Simulation summary

| crystal | symmetry | functional | result |
|---|---|---|---|
| MgMnVO4 | C2221 | r²SCAN+U | electron effective mass along b 7.5 m₀; electron m* (∥ a) 7.5 m₀ |
| orthorhombic In$_2$ZnRh$_2$ | Immm, #71 | r2SCAN | ρλ along the worst axis 22.2 ×10⁻¹⁶ Ω m² |